When wurtzite Al0.75Sc0.25N with silicon substituted on 6.25% of cation sites and a compensating cation-vacancy concentration of 2.08% of cation sites ((0001) film at +3% biaxial strain, one quasi-random Al32Sc12Si3N48 cell, lowest unconstrained path found for polarization reversal in 48 formula units) is calculated with LDA (remark: not checked against measurements), the activation barrier for ferroelectric switching is 43.4 meV per formula unit.
When Ag-substituted polar orthorhombic Hf0.5Zr0.5O2 with Ag on 6.25% of cation sites and 4.69% of the O sites vacant to compensate it (stress-free, one quasi-random Hf15Zr15Ag2O61 cell, uniform polarization reversal through the tetragonal structure) is calculated with r2SCAN+rVV10 (remark: not checked against measurements; the path passes a structure below both polar states; the tetragonal structure is distorted), the activation barrier for ferroelectric switching is 17.1 meV per formula unit.
We ran r²SCAN on polar orthorhombic (Pca21) HfO2 with Sr on 3.12% of the cation sites and Ta on 6.25% of the cation sites (stress-free, one quasi-random Hf29Ta2SrO64 cell, uniform polarization reversal through the tetragonal structure) (remark: not checked against measurements) and found that its activation barrier for ferroelectric switching is 69.2 meV per formula unit, its energy difference between the reversed and initial states at fixed dopant positions is -5.9 meV per formula unit and its Psp (half the switching charge along c) is 51.7 μC/cm².
When Se-for-anion substituted Pca21 HfO2, 3.12% of the anion sites (stress-free, Hf32O62Se2 cell, uniform polarization reversal with oxygen crossing the cation planes, through Pbcm) is calculated with LDA (remark: not checked against measurements), the activation barrier for ferroelectric switching is 107.0 meV per formula unit, the energy difference between the reversed and initial states at fixed dopant positions is 0.2 meV per formula unit and the Psp (half the switching charge along c) is 58.3 μC/cm².
When wurtzite AlN with Ca on 16.7% of the cation sites and Zr on 16.7% of the cation sites ((0001) film at +2% biaxial strain, one quasi-random Al32Ca8Zr8N48 cell, lowest unconstrained path found for polarization reversal in 48 formula units) is calculated with r2SCAN+rVV10 (remark: not checked against measurements), the activation barrier for ferroelectric switching is 38.2 meV per formula unit.
When Y-substituted polar orthorhombic Hf0.5Zr0.5O2 with Y on 12.5% of cation sites and 3.12% of the O sites vacant to compensate it ((001) film at -2% biaxial strain, one quasi-random Hf14Zr14Y4O62 cell, uniform polarization reversal with oxygen crossing the cation planes, through Pbcm) is calculated with r²SCAN (remark: not checked against measurements), the activation barrier for ferroelectric switching is 156.6 meV per formula unit, the energy difference between the reversed and initial states at fixed dopant positions is 23.7 meV per formula unit and the Psp (half the switching charge along c) is 72.0 μC/cm².
We ran r2SCAN+rVV10 on Tb-substituted polar orthorhombic HfO2 with Tb on 12.5% of cation sites and 3.12% of the O sites vacant to compensate it (stress-free, one quasi-random Hf28Tb4O62 cell, lowest unconstrained path found for polarization reversal in 32 formula units) (remark: not checked against measurements; its saddle is one of uniform reversal) and found that its activation barrier for ferroelectric switching is 38.7 meV per formula unit.
When polar orthorhombic (Pca2_1) HfO2, La on 12.5% of cation sites, Si on 6.25% of cation sites, compensating O vacancies on 3.12% of O sites (stress-free, one quasi-random Hf26La4Si2O62 cell, lowest unconstrained path found for polarization reversal in 32 formula units) is calculated with r2SCAN+rVV10 (remark: not checked against measurements; its saddle is one of uniform reversal), the activation barrier for ferroelectric switching is 52.2 meV per formula unit.
We ran HSE06 on r2SCAN+rVV10 geometries on polar orthorhombic (Pca21) HfO2 with Gd on 6.25% of the cation sites and compensating vacancies on 1.56% of the O sites ((001) film at -1% biaxial strain, one quasi-random Hf30Gd2O63 cell, uniform polarization reversal with the polar and spacer layers swapping roles) (remark: not checked against measurements) and found that its activation barrier for ferroelectric switching is 63.7 meV per formula unit.
We ran r2SCAN+rVV10 on Lu-substituted polar orthorhombic Hf0.5Zr0.5O2 with Lu on 6.25% of cation sites and 1.56% of the O sites vacant to compensate it ((111) film at 0% biaxial strain, one quasi-random Hf15Zr15Lu2O63 cell, uniform polarization reversal with the polar and spacer layers swapping roles) (remark: not checked against measurements) and found that its activation barrier for ferroelectric switching is 50.0 meV per formula unit, its energy difference between the reversed and initial states at fixed dopant positions is 14.0 meV per formula unit, its Psp (half the switching charge along c) is 49.3 μC/cm² and its Ps along the film normal is 28.7 μC/cm².
When polar orthorhombic (Pca21) HfO2 with Mg on 3.12% of the cation sites and Mo on 3.12% of the cation sites (stress-free, one quasi-random Hf30MgMoO64 cell, uniform polarization reversal through the tetragonal structure) is calculated with GGA-PBEsol (remark: not checked against measurements), the activation barrier for ferroelectric switching is 60.4 meV per formula unit, the energy difference between the reversed and initial states at fixed dopant positions is -1.2 meV per formula unit and the Psp (half the switching charge along c) is 53.7 μC/cm².
We ran r²SCAN on Ce-doped polar orthorhombic ZrO2 (Pca2₁) with Ce on 12.5% of cation sites ((001) film at 0% biaxial strain, one quasi-random Zr28Ce4O64 cell, uniform polarization reversal with oxygen crossing the cation planes, through Pbcm) (remark: not checked against measurements) and found that its activation barrier for ferroelectric switching is 145.2 meV per formula unit, its energy difference between the reversed and initial states at fixed dopant positions is -0.2 meV per formula unit and its Psp (half the switching charge along c) is 72.2 μC/cm².
When wz-GaN with a cation-site In concentration of 16.7% ((0001) film at 0% biaxial strain, one quasi-random Ga40In8N48 cell, uniform polarization reversal through the layered hexagonal structure) is calculated with r2SCAN+rVV10 (remark: not checked against measurements), the activation barrier for ferroelectric switching is 552.3 meV per formula unit, the energy difference between the reversed and initial states at fixed dopant positions is 0.2 meV per formula unit and the Psp (half the switching charge along c) is 128.8 μC/cm².
When (Mg, Mo)-codoped w-GaN with Mg on 25% and Mo on 8.33% of cation sites (stress-free, one quasi-random Ga32Mg12Mo4N48 cell, uniform polarization reversal through the layered hexagonal structure) is calculated with HSE06 on r2SCAN+rVV10 geometries (remark: not checked against measurements; an electronic state is unsure; a structure has almost no gap, so the k-mesh may be too coarse), the activation barrier for ferroelectric switching is 267.8 meV per formula unit.
When Er-substituted polar orthorhombic HfO2 with Er on 6.25% of cation sites and 1.56% of the O sites vacant to compensate it ((001) film at -2% biaxial strain, one quasi-random Hf30Er2O63 cell, uniform polarization reversal with oxygen crossing the cation planes, through Pbcm) is calculated with r²SCAN (remark: not checked against measurements), the activation barrier for ferroelectric switching is 156.1 meV per formula unit, the energy difference between the reversed and initial states at fixed dopant positions is 2.5 meV per formula unit and the Psp (half the switching charge along c) is 67.4 μC/cm².
We ran r2SCAN+rVV10 on wurtzite AlN with Y on 8.33% of the cation sites ((0001) film at +3% biaxial strain, one quasi-random Al44Y4N48 cell, uniform polarization reversal through the layered hexagonal structure) (remark: not checked against measurements) and found that its activation barrier for ferroelectric switching is 207.9 meV per formula unit and its energy difference between the reversed and initial states at fixed dopant positions is 0.5 meV per formula unit.
We ran GGA-PBEsol on Ba-substituted polar orthorhombic Hf0.5Zr0.5O2 with Ba on 3.12% of cation sites and 1.56% of the O sites vacant to compensate it ((001) film at -2% biaxial strain, one quasi-random Zr16Hf15BaO63 cell, uniform polarization reversal with oxygen crossing the cation planes, through Pbcm) (remark: not checked against measurements) and found that its activation barrier for ferroelectric switching is 123.9 meV per formula unit, its energy difference between the reversed and initial states at fixed dopant positions is 0.5 meV per formula unit and its Psp (half the switching charge along c) is 62.5 μC/cm².
When wz-Zn0.67Mg0.33O with a cation-site Be concentration of 4.17% (stress-free, one quasi-random Zn30Mg16Be2O48 cell, lowest unconstrained path found for polarization reversal in 48 formula units) is calculated with r²SCAN (remark: not checked against measurements), the activation barrier for ferroelectric switching is 51.7 meV per formula unit.
We ran HSE06 on r2SCAN+rVV10 geometries on N-doped Pca2₁ HfO2 with N substituting on 3.12% of the anion sublattice and compensating O vacancies on 1.56% of O sites ((111) film at +2% biaxial strain, Hf32O61N2 cell, uniform polarization reversal through the tetragonal structure) (remark: not checked against measurements; the tetragonal structure is distorted) and found that its activation barrier for ferroelectric switching is 47.5 meV per formula unit.
We ran GGA-PBEsol on wurtzite AlN with Mg on 6.25% of the cation sites and compensating vacancies on 2.08% of the N sites (stress-free, one quasi-random Al45Mg3N47 cell, lowest unconstrained path found for polarization reversal in 48 formula units) (remark: not checked against measurements) and found that its activation barrier for ferroelectric switching is 78.7 meV per formula unit.
We ran GGA-PBEsol on polar o-ZrO2 co-doped on the cation sublattice with Y (3.12%) and V (3.12%) (stress-free, one quasi-random Zr30YVO64 cell, uniform polarization reversal through the tetragonal structure) (remark: not checked against measurements) and found that its activation barrier for ferroelectric switching is 23.8 meV per formula unit, its energy difference between the reversed and initial states at fixed dopant positions is -4.1 meV per formula unit and its Psp (half the switching charge along c) is 49.4 μC/cm².
We ran HSE06 on r2SCAN+rVV10 geometries on Ti-doped polar orthorhombic Hf0.5Zr0.5O2 (Pca2₁) with Ti on 12.5% of cation sites ((111) film at -2% biaxial strain, one quasi-random Hf14Zr14Ti4O64 cell, lowest unconstrained path found for polarization reversal in 32 formula units) (remark: not checked against measurements) and found that its activation barrier for ferroelectric switching is 23.2 meV per formula unit.
When polar o-ZrO2 co-doped on the cation sublattice with Sr (6.25%) and W (6.25%) (stress-free, one quasi-random Zr28Sr2W2O64 cell, uniform polarization reversal with oxygen crossing the cation planes, through Pbcm) is calculated with r2SCAN+rVV10 (remark: not checked against measurements), the activation barrier for ferroelectric switching is 112.2 meV per formula unit, the energy difference between the reversed and initial states at fixed dopant positions is 0.8 meV per formula unit and the Psp (half the switching charge along c) is 67.8 μC/cm².
When N-doped Pca2₁ Hf0.5Zr0.5O2 with N substituting on 3.12% of the anion sublattice and compensating O vacancies on 1.56% of O sites ((001) film at -2% biaxial strain, one quasi-random Hf16Zr16O61N2 cell, uniform polarization reversal with oxygen crossing the cation planes, through Pbcm) is calculated with r²SCAN (remark: not checked against measurements), the activation barrier for ferroelectric switching is 150.3 meV per formula unit, the energy difference between the reversed and initial states at fixed dopant positions is 18.7 meV per formula unit and the Psp (half the switching charge along c) is 66.8 μC/cm².
When polar o-HfO2 co-doped on the cation sublattice with Al (6.25%) and Mo (3.12%) (stress-free, one quasi-random Hf29Al2MoO64 cell, uniform polarization reversal through the tetragonal structure) is calculated with GGA-PBEsol (remark: not checked against measurements; the tetragonal structure is distorted), the activation barrier for ferroelectric switching is 47.1 meV per formula unit, the energy difference between the reversed and initial states at fixed dopant positions is 9.6 meV per formula unit and the Psp (half the switching charge along c) is 49.0 μC/cm².
When Se-for-anion substituted Pca21 ZrO2, 6.25% of the anion sites (stress-free, Zr32O60Se4 cell, uniform polarization reversal through the tetragonal structure) is calculated with LDA (remark: not checked against measurements; the band's highest image may be no saddle; the tetragonal structure is no minimum here, so the path may pass by others), the activation barrier for ferroelectric switching is 210.6 meV per formula unit.
We ran r2SCAN+rVV10 on Ti-doped polar orthorhombic Hf0.75Zr0.25O2 (Pca2₁) with Ti on 3.12% of cation sites (stress-free, one quasi-random Hf23Zr8TiO64 cell, uniform polarization reversal through the tetragonal structure) (remark: not checked against measurements) and found that its activation barrier for ferroelectric switching is 65.8 meV per formula unit, its energy difference between the reversed and initial states at fixed dopant positions is -0.7 meV per formula unit and its Psp (half the switching charge along c) is 53.7 μC/cm².
We ran r²SCAN on La-substituted polar orthorhombic HfO2 with La on 6.25% of cation sites and 1.56% of the O sites vacant to compensate it ((001) film at -2% biaxial strain, one quasi-random Hf30La2O63 cell, uniform polarization reversal with oxygen crossing the cation planes, through Pbcm) (remark: not checked against measurements) and found that its activation barrier for ferroelectric switching is 152.5 meV per formula unit, its energy difference between the reversed and initial states at fixed dopant positions is 5.5 meV per formula unit and its Psp (half the switching charge along c) is 66.3 μC/cm².
When wurtzite ZnO with Cd on 25% of the cation sites ((0001) film at 0% biaxial strain, one quasi-random Zn36Cd12O48 cell, lowest unconstrained path found for polarization reversal in 48 formula units) is calculated with r2SCAN+rVV10 (remark: not checked against measurements), the activation barrier for ferroelectric switching is 60.1 meV per formula unit.
When Ca-substituted polar orthorhombic HfO2 with Ca on 6.25% of cation sites and 3.12% of the O sites vacant to compensate it ((111) film at +2% biaxial strain, one quasi-random Hf30Ca2O62 cell, uniform polarization reversal with oxygen crossing the cation planes, through Pbcm) is calculated with r²SCAN (remark: not checked against measurements), the activation barrier for ferroelectric switching is 167.8 meV per formula unit, the energy difference between the reversed and initial states at fixed dopant positions is -1.7 meV per formula unit and the Psp (half the switching charge along c) is 69.1 μC/cm².
We ran LDA on polar orthorhombic (Pca21) Hf0.5Zr0.5O2 with Ge on 6.25% of the cation sites and Ti on 6.25% of the cation sites (stress-free, one quasi-random Hf14Zr14Ge2Ti2O64 cell, lowest unconstrained path found for polarization reversal in 32 formula units) (remark: not checked against measurements; may be too low; the saddle is unconfirmed) and found that its activation barrier for ferroelectric switching is 14.5 meV per formula unit.
When (B, Gd)-codoped w-AlN with B on 4.17% and Gd on 4.17% of cation sites (stress-free, one quasi-random Al44B2Gd2N48 cell, uniform polarization reversal through the layered hexagonal structure) is calculated with GGA-PBEsol (remark: not checked against measurements), the activation barrier for ferroelectric switching is 236.4 meV per formula unit and the energy difference between the reversed and initial states at fixed dopant positions is -4.5 meV per formula unit.